Within HISS, the tetragonal PdCuZnAl (110) surface in P4mm, No. 99 (slab thickness = 12.9 Å) (remark: doubtful) is found to have a density of electronic states g(E) within roughly 0.2 eV on either side of the Fermi level of 0.247 states/eV per atom. Within DFT (LDA), the orthorhombic FeCoNi₃ (110) surface in Cmcm, No. 63 (slab thickness = 13.8 Å) is found to have a density of electronic states g(E) within roughly 0.2 eV on either side of the Fermi level of 1.088 states/eV per atom, a degree of spin polarisation around EF of -68.32 % and a maximum atom-resolved spin moment of 2.890 μ_B. the cubic V₂Al₃ (110) surface in P4₁32, No. 213 (slab thickness = 9.4 Å) was studied in DFT-HSE06, where its density of electronic states g(E) within roughly 0.2 eV on either side of the Fermi level equals 0.387 states/eV per atom. the cubic BaCd (110) surface in Pm-3m, No. 221 (slab thickness = 14.7 Å) was studied in DFT-PBEsol, where its density of electronic states g(E) within roughly 0.2 eV on either side of the Fermi level equals 0.811 states/eV per atom. Within DFT (LDA), a (110) thin film of FeIr₄Zn (thickness ≈ 8 Å, Mn substituted for the outermost Fe) is found to have a density of electronic states g(E) within roughly 0.2 eV on either side of the Fermi level of 1.165 states/eV per atom, a degree of spin polarisation around EF of 5.20 % and a maximum atom-resolved spin moment of 3.257 μ_B. Within DFT-r2SCAN, the tetragonal Nb₂IrSi₂ (100) surface in P4/mbm, No. 127 (slab thickness = 9.2 Å) is found to have a density of electronic states g(E) within roughly 0.2 eV on either side of the Fermi level of 0.574 states/eV per atom. 6R-CaSi₂ was studied in mBEEF, where its density of electronic states g(E) within roughly 0.2 eV on either side of the Fermi level equals 0.137 states/eV per atom. Within DFT-r2SCAN, the (001) surface of V11Co in Immm (6.1 Å film) is found to have a density of electronic states g(E) within roughly 0.2 eV on either side of the Fermi level of 1.575 states/eV per atom. the tetragonal PtNi₂Cu₅ (100) surface in I4/mmm, No. 139 (slab thickness = 5.4 Å) was studied in DFT (LDA), where its density of electronic states g(E) within roughly 0.2 eV on either side of the Fermi level equals 1.052 states/eV per atom, its degree of spin polarisation around EF equals -59.35 % and its maximum atom-resolved spin moment equals 0.411 μ_B. Within DFT-PBEsol, the monoclinic Sn₃AsTe₂ (001) surface in C2/m, No. 12 (slab thickness = 19.7 Å) is found to have a density of electronic states g(E) within roughly 0.2 eV on either side of the Fermi level of 0.421 states/eV per atom. A (110) thin film of YScIrZn (around 10 Å in thickness) was studied in DFT-HSE06, where its density of electronic states g(E) within roughly 0.2 eV on either side of the Fermi level equals 0.600 states/eV per atom. Within DFT-r2SCAN, orthorhombic HfZr₂Rh₂NiAl₃ in Amm2, No. 38 is found to have a density of electronic states g(E) within roughly 0.2 eV on either side of the Fermi level of 0.481 states/eV per atom. Within r2SCAN+SOC, the monoclinic LaY₅As₆ (010) surface in C2/m, No. 12 (slab thickness = 18.5 Å) is found to have a density of electronic states g(E) within roughly 0.2 eV on either side of the Fermi level of 0.176 states/eV per atom. Within DFT-r2SCAN, the trigonal LaAuAs (11-20) surface in P3m1, No. 156 (slab thickness = 11.0 Å) is found to have a density of electronic states g(E) within roughly 0.2 eV on either side of the Fermi level of 0.237 states/eV per atom. Within DFT-PBEsol, the orthorhombic WIrO₄ (010) surface in Cmmm, No. 65 (slab thickness = 13.4 Å) is found to have a density of electronic states g(E) within roughly 0.2 eV on either side of the Fermi level of 0.354 states/eV per atom. Within r2SCAN+SOC, hexagonal Y₃RhGa₃Sn₂ in P-62m, No. 189 is found to have a density of electronic states g(E) within roughly 0.2 eV on either side of the Fermi level of 0.328 states/eV per atom. trigonal Ru₂BiO₆ in P-31m, No. 162 was studied in DFT-PBEsol, where its density of electronic states g(E) within roughly 0.2 eV on either side of the Fermi level equals 0.794 states/eV per atom, its Voigt–Reuss–Hill shear modulus equals 55.14 GPa, its Hill Young's modulus EH equals 146.1 GPa, its second-order elastic constant C11 equals 249.5 GPa, its second-order elastic constant C12 equals 137.2 GPa and its second-order elastic constant C13 equals 110.2 GPa. the orthorhombic CrAl (110) surface in Imma, No. 74 (slab thickness = 8.6 Å) was studied in DFT-r2SCAN (remark: doubtful), where its density of electronic states g(E) within roughly 0.2 eV on either side of the Fermi level equals 0.570 states/eV per atom, its degree of spin polarisation around EF equals 6.31 % and its maximum atom-resolved spin moment equals 3.330 μ_B. the tetragonal UMn₄P₂ (001) surface in P4₂/mnm, No. 136 (slab thickness = 8.9 Å) was studied in PBEsol+SOC (remark: doubtful), where its density of electronic states g(E) within roughly 0.2 eV on either side of the Fermi level equals 1.595 states/eV per atom. A (10-10) thin film of Mg₃Sc₃Pd₂Au (thickness ≈ 12 Å, indices referred to the ordered cell, Cd substituted for the outermost Mg) was studied in DFT-PBEsol, where its density of electronic states g(E) within roughly 0.2 eV on either side of the Fermi level equals 0.913 states/eV per atom. Within PBEsol+D3(BJ), the (100) surface of CaAu2Si2 in I4/mmm (12.9 Å film) is found to have a density of electronic states g(E) within roughly 0.2 eV on either side of the Fermi level of 0.380 states/eV per atom. Within r2SCAN+SOC, the (110) surface of Sc5In4Ga in P4/mmm (9.0 Å film) is found to have a density of electronic states g(E) within roughly 0.2 eV on either side of the Fermi level of 0.774 states/eV per atom. Within DFT (LDA), a (001) film of MoNi2 (about 8 Å thick ({0001} on the underlying hexagonal axes)) is found to have a density of electronic states g(E) within roughly 0.2 eV on either side of the Fermi level of 0.946 states/eV per atom. Within DFT-HSE06, the orthorhombic Sc₃As₂S (001) surface in Immm, No. 71 (slab thickness = 11.3 Å) is found to have a density of electronic states g(E) within roughly 0.2 eV on either side of the Fermi level of 0.346 states/eV per atom. Within DFT-HSE06, the monoclinic V₂O₃ (100) surface in C2/m, No. 12 (slab thickness = 14.9 Å) is found to have a density of electronic states g(E) within roughly 0.2 eV on either side of the Fermi level of 0.207 states/eV per atom. Within PBEsol+SOC, the (110) surface of DyAu2In in Fm-3m (4.9 Å film) (remark: doubtful) is found to have a density of electronic states g(E) within roughly 0.2 eV on either side of the Fermi level of 1.854 states/eV per atom. Within DFT (LDA), the cubic PdPS (001) surface in P2₁3, No. 198 (slab thickness = 5.8 Å) is found to have a density of electronic states g(E) within roughly 0.2 eV on either side of the Fermi level of 0.404 states/eV per atom. rhombohedral ordered In₀.₇₅Ga₀.₂₅P₀.₅Sb₀.₅ in R3m, No. 160 was studied in DFT-r2SCAN, where its density of electronic states g(E) within roughly 0.2 eV on either side of the Fermi level equals 0.023 states/eV per atom. Within DFT (LDA), the tetragonal BaCo₂Si₂ (101) surface in I4/mmm, No. 139 (slab thickness = 11.1 Å) is found to have a density of electronic states g(E) within roughly 0.2 eV on either side of the Fermi level of 0.519 states/eV per atom. The (110) surface of CaMgY2 in P4/mmm (5.3 Å film) was studied in r2SCAN+SOC, where its density of electronic states g(E) within roughly 0.2 eV on either side of the Fermi level equals 1.093 states/eV per atom. Within DFT (LDA), a sheet of TaMoS2Te2 in Pm (2 layers) is found to have a density of electronic states g(E) within roughly 0.2 eV on either side of the Fermi level of 0.646 states/eV per atom. monoclinic ZrTi₂Se₆ in C2/m, No. 12 was studied in r2SCAN+D3(BJ)-ATM, where its density of electronic states g(E) within roughly 0.2 eV on either side of the Fermi level equals 0.121 states/eV per atom.